DFT results

HfCoSi (space group Pnma), (010)-oriented surface, 9.5 Å thick film
functional: GGA-PBEsol
density of states within about 0.2 eV of the Fermi level: 0.832 states/eV per atom

CaAuInGa (space group C2/m)
functional: GGA-PBEsol
density of states within about 0.2 eV of the Fermi level: 0.315 states/eV per atom